Simulation summary

HSE06 predicts that F on O's site next to Ti on Hf's site in HfO2 [Pca21] (charge 0, spin 1/2, on the O site with 3 Hf at a mean 2.10 Å, about C1 symmetry, nucleus: Hf with 7 O at 2.04 to 2.24 Å, 3.9 Å from the atom with the most spin) (remark: hardly checked against measurements for such a metal; the electron may be partly the host's own; the isotropic part lacks core polarization) has a ¹⁷⁷Hf Fermi contact hyperfine interaction of 3.48 MHz and a dipolar ¹⁷⁷Hf hyperfine coupling constant T (A∥ = a_iso + 2T) of 0.28 MHz.